Computed values

Calculations on TiMoGe2Si2 [C2, #5] with optB86b-vdW (remark: doubtful: it includes the strain energy of another functional's geometry) yield a formation energy per atom of -0.36 eV atom⁻¹.